Computed values

When tetragonal (P42/nmc) Hf0.5Zr0.5O2 with Ga on 9.38% of the cation sites and V on 9.38% of the cation sites (stress-free, one quasi-random Hf13Zr13Ga3V3O64 cell) is calculated with r2SCAN+rVV10 (remark: the tetragonal cell is distorted, and is tetragonal only on average), the cell volume normalized per cation site is 33.30 Å³. We ran RPBE ΔSCF on r2SCAN+rVV10 geometries on a Mo atom (in C5MoO5; bonded to 5 C and O, and to 2 Co of the surface) of reacted Mo(CO)6 (split into C5MoO5 (on Co) and CO (on Co)) on pristine cobalt (0001) substrate (coverage 1.19 per nm²) (remark: its lab check passed, but had no case like this; its calibration, in a metal, may not carry over; other products may be lower; less sure for a transition metal in a compound) and found that its Mo 3d5/2 binding energy (referenced to the Fermi level, calibrated to one measured line) is 227.79 eV. When the gas-phase protolysis MoOCl4 + CH3CH(CH3)OH → MoO(CH3CH(CH3)O)Cl3 + HCl is calculated with transition-state theory with Eckart tunneling on r2SCAN-D4//ωB97X-D3(BJ) (remark: the same calculation in ωB97M-V missed its lab check on rates), the log₁₀[k$_{∞}$(100 °C)/(cm³ molec⁻¹ s⁻¹)] is -13.4, the log₁₀[k$_{∞}$(200 °C)/(cm³ molec⁻¹ s⁻¹)] is -13.8, the log₁₀[k$_{∞}$(300 °C)/(cm³ molec⁻¹ s⁻¹)] is -14.1 and the log₁₀[k$_{∞}$(400 °C)/(cm³ molec⁻¹ s⁻¹)] is -14.2. We ran r2SCAN+rVV10 on rescaled rev-vdW-DF2 geometries on Si-terminated TaSi$_{2}$(10$\bar{1}$2) with one Ta atom 4.2 Å below the surface replaced by Mo (remark: the same calculation in rev-vdW-DF2 missed its lab check on pure metals) and found that its substitution energy E$_{sub}$ (Mo on the Ta site, elemental solid reference states) is 0.20 eV. When wurtzite Al$_{0.75}$Sc$_{0.25}$N:Zr with 18.8% cation-site substitution and 6.25% of cation sites vacant for charge compensation (stress-free, one quasi-random Al24Sc12Zr9N48 cell) is calculated with LDA (remark: the same calculation in r2SCAN+rVV10 missed its lab check), the ε$_{∞}$ perpendicular to c is 6.11 and the high-frequency dielectric constant parallel to the c axis is 6.66. We ran r2SCAN ΔSCF on r2SCAN+rVV10 geometries on a surface Al atom (bonded to 6 Ru and 2 Al, and to F of the adsorbate; 0.1 Å above the adsorbate-free surface's top heavy atom; one of 2 alike) beside reacted XeF2 (split into Xe (on Ru), F (on Al) and F (on Al and Ru)) on bare RuAl(110) surface (coverage 1.00 per nm²) (remark: its lab check passed, but had no case like this; other products may be lower) and found that its Al 2p3/2 CLS relative to the substrate component is 0.65 eV, its initial-state Al 2p3/2 chemical shift referenced to the substrate signal is 0.61 eV and its final-state term of ΔE$_{B}$(Al 2p3/2) relative to the substrate peak is 0.04 eV. We ran r2SCAN+rVV10 on lutetium-doped GaN, hexagonal BN-like polymorph with planarity enforced, 8.33% cation-site doping (clamped to the wurtzite phase's (0001) plane at +1% biaxial strain, one quasi-random Ga44Lu4N48 cell) and found that its cell volume normalized per cation site is 22.70 Å³, its c/a axial ratio is 1.522 and its in-plane film stress, averaged over the two in-plane directions (tensile > 0) is -13.2 GPa. When an isolated pair of neutral Cr and As atoms (lowest electronic state found, relative to the separate atoms) is calculated with scalar-relativistic PBE0 (remark: not checked against measurements), the V(r = 0.6 Å) is 711.4 eV, the V(r = 0.7 Å) is 428.7 eV, the V(r = 0.8 Å) is 268.0 eV, the V(r = 0.9 Å) is 168.2 eV, the V(r = 1 Å) is 106.0 eV and the V(r = 1.1 Å) is 67.40 eV.